Simulation summary

r²SCAN run on In₄Pd₁₇Se₄ [I4/m, No. 87] finished: bulk modulus = 106 GPa
r²SCAN run on YPt2Si [Pnma], (201) surface finished: vacuum work function = 4.07 eV
DD-RSH-CAM with spin-orbit coupling run on Bi₂Ba₃O₈ [R-3m, No. 166] finished: calculated smallest vertical gap relative to the band gap E_g, both from DD-RSH-CAM = 0.00 eV
r²SCAN run on beta-zinc pyrovanadate [C2/m, No. 12], (110) face finished: valence band maximum below the vacuum level = 7.68 eV
r2SCAN+rVV10 run on CoZr₂Si₂ [C2/m, No. 12] finished: shear modulus μ = 108 GPa, E = 266 GPa
r2SCAN+rVV10 run on Cu₂GeSe₂S [Cc, No. 9] finished: net spin moment = 0.00 μB per atom
r2SCAN+rVV10 run on Ga₃Ta₂Zr₃ [P6₃/mcm, No. 193] finished: ρ_calc = 9.43 g/cm³, energy relative to the most stable decomposition products = 3 meV/atom, cohesive energy of the solid = 6.02 eV per atom, electronic density of states at the Fermi level N(E_F) = 0.37 per eV per atom
r²SCAN run on Al₂Ta₃C [P4₁32, No. 213] finished: ρ_calc = 11.51 g/cm³, energy relative to the most stable decomposition products = -3 meV/atom, cohesive energy of the solid = 6.94 eV per atom, electronic density of states at the Fermi level N(E_F) = 0.28 per eV per atom
r²SCAN run on Ni₅Zr₃ [Cmcm, No. 63] finished: ΔH_f = -0.41 eV per atom
r2SCAN+rVV10 run on ZnHg₁₆Mg₁₆Se₁₆S₁₆ [P1, No. 1], ISPIN = 1 finished: ρ_calc = 5.46 g/cm³, cohesive energy of the solid = 2.93 eV per atom
r2SCAN+rVV10 run on TiSc [P-6m2, No. 187], ISPIN = 1 finished: ΔH_f = 0.14 eV per atom
r²SCAN run on Zr₃N [P6₃22, No. 182] finished: ΔH_f = -1.04 eV per atom
r²SCAN run on Rh₃TiMg₂ [P-3m1, No. 164] finished: net spin moment = 0.00 μB per atom
r²SCAN run on V₁₂Ag₁₁LiF₇₂ [C2/m, No. 12] finished: ρ_calc = 3.71 g/cm³, energy relative to the most stable decomposition products = 11 meV/atom, cohesive energy of the solid = 4.17 eV per atom
r2SCAN+rVV10 run on Y5AsSe4 [Immm] finished: ρ_calc = 5.83 g/cm³, energy relative to the most stable decomposition products = 6 meV/atom, cohesive energy of the solid = 5.59 eV per atom, electronic density of states at the Fermi level N(E_F) = 0.45 per eV per atom
HSE run on InCaI₃ [Cmcm, No. 63] finished: calculated energy band gap = 3.64 eV
r²SCAN run on Bi₂OsTi₄ [I4/mcm, No. 140] finished: shear modulus μ = 55 GPa, E = 136 GPa
r²SCAN run on Nb₂Ti₂SiC₃ [P6₃/mmc, No. 194] finished: net spin moment = 0.00 μB per atom
r²SCAN run on Gd₃B₂N₄ [Immm, No. 71] finished: volume per atom = 12.4 A^3/atom
r²SCAN run on AlZn₂Ag [R-3m, No. 166], (10-14) face (remark: on (10−14), C next to Al, H to Al and Zn) finished: r2SCAN activation energy for CH₄ dissociation from the gas phase = 2.004 eV, E_FS(CH₄ dissociation, adjacent fragments, r²SCAN) = 0.91 eV, r2SCAN TS energy for CH₄ dissociation relative to the gas-phase molecule and clean surface = 2.00 eV
r²SCAN run on La3PtSn3 [Pmmn] finished: ΔH_f = -0.93 eV per atom
r2SCAN+rVV10 run on Bi₂SnCd [I-42d, No. 122] (remark: with most of the surface rearranged) finished: relative area of the {001} form in the equilibrium morphology = 0.0 %
r²SCAN run on Au₂Ag₂Pd [C2/m, No. 12] finished: shear modulus μ = 35 GPa, E = 96 GPa
r2SCAN+rVV10 run on Sc₃SbTe₂ [Immm, No. 71], boron interstitial (Bᵢ) finished: binding energy of a single interstitial B atom = -1.93 eV
RPBE run on Bi₂In₅Te [I4/mcm, No. 140], (110) face (remark: relaxed again to a c axis 10% longer than its try's) finished: E_ads of CO (RPBE) = -0.03 eV, E_ads of COOH (RPBE) = 0.06 eV, difference in adsorption energies ΔΔE_ads(CO − COOH) at the RPBE level = -0.09 eV
r2SCAN (on a learned potential's structures, which DFT didn't relax again where its forces were small, with any size correction from that potential's own relaxations) run on Bi₂Se₃O₁₀ [C2/c, No. 15] finished: migration energy E_m of Cu_i along the easiest route = 0.261 eV
RPBE run on Al₂InSb₃ [Cc, No. 9], (010) face finished: ΔE_H (RPBE) = 0.55 eV
r²SCAN run on MoPd [Pmma], (100) surface finished: vacuum work function = 4.88 eV
r2SCAN+rVV10 run on Ru₂NbTi [Fm-3m, No. 225] finished: net spin moment = 0.00 μB per atom
HSE run on NbMg₂N₃ [C2/c, No. 15] finished: calculated direct gap E_g^dir = 3.09 eV, bandgap calculated with spin–orbit coupling (SOC) = 2.38 eV, ρ_calc = 4.17 g/cm³, energy relative to the most stable decomposition products = -131 meV/atom
r2SCAN, quasi-harmonic to first order run on In₂Ti₂N [R-3m, No. 166] finished: direction-averaged linear expansion coefficient α_L(300 K) computed with the r2SCAN functional = 9.6 ×10⁻⁶ K⁻¹, r2SCAN average linear TEC in the range 300–1000 K = 10.4 ×10⁻⁶ K⁻¹, r2SCAN Grüneisen parameter γ at 300 K = 1.44, (∂P/∂T)_V at 300 K (r2SCAN) = 3.19 MPa/K, linear thermal expansion coefficient along the a axis at 300 K (r2SCAN) = 8.0 ×10⁻⁶ K⁻¹, linear thermal expansion coefficient along the b axis at 300 K (r2SCAN) = 8.0 ×10⁻⁶ K⁻¹
r2SCAN+rVV10 run on AlIn₇As₈ [F-43m, No. 216] finished: ΔH_f = -0.38 eV per atom